monoclinic indium orthovanadate in C2/m, monoclinic
functional: r2SCAN
% change in a per 1% change in cell volume: 0.32
Δb/b (%) per 1% ΔV/V: 0.37
percentage change in lattice constant c for a volume change of 1%: 0.29

TaAs in I41md
functional: r2SCAN
% change in a per 1% change in cell volume: 0.28
percentage change in lattice constant c for a volume change of 1%: 0.44

lanthanum oxyselenide (La2O2Se) in P-3m1, trigonal
functional: r2SCAN
% change in a per 1% change in cell volume: 0.35
percentage change in lattice constant c for a volume change of 1%: 0.30

Ba(SCN)Cl·H2O in Pnma, orthorhombic
functional: r2SCAN+rVV10
% change in a per 1% change in cell volume: 0.18
Δb/b (%) per 1% ΔV/V: 0.24
percentage change in lattice constant c for a volume change of 1%: 0.58

tellurium disulfide (TeS2) in C2, monoclinic
functional: r2SCAN+rVV10
% change in a per 1% change in cell volume: 0.63
Δb/b (%) per 1% ΔV/V: 0.42
percentage change in lattice constant c for a volume change of 1%: -0.05

strontium copper borate (SrCu2(BO3)2) in I-42m, tetragonal
functional: r2SCAN
% change in a per 1% change in cell volume: 0.09
percentage change in lattice constant c for a volume change of 1%: 0.82

thortveitite-type manganese(II) diarsenate
functional: r2SCAN+U
% change in a per 1% change in cell volume: 0.33
Δb/b (%) per 1% ΔV/V: 0.46
percentage change in lattice constant c for a volume change of 1%: 0.28

TlErS2 in R-3m, rhombohedral
functional: r2SCAN+rVV10
% change in a per 1% change in cell volume: 0.34
percentage change in lattice constant c for a volume change of 1%: 0.32

Nb2CP in P63/mmc, hexagonal
functional: r2SCAN
% change in a per 1% change in cell volume: 0.38
percentage change in lattice constant c for a volume change of 1%: 0.25

beta-gallium monosulfide in P63/mmc, hexagonal
functional: r2SCAN+rVV10
% change in a per 1% change in cell volume: 0.12
percentage change in lattice constant c for a volume change of 1%: 0.76

Rb2Hg2PdCl8 in C2/m, monoclinic
functional: r2SCAN+rVV10
% change in a per 1% change in cell volume: 0.22
Δb/b (%) per 1% ΔV/V: 0.39
percentage change in lattice constant c for a volume change of 1%: 0.41

LaRh2B2C in I4/mmm
functional: r2SCAN
% change in a per 1% change in cell volume: 0.34
percentage change in lattice constant c for a volume change of 1%: 0.31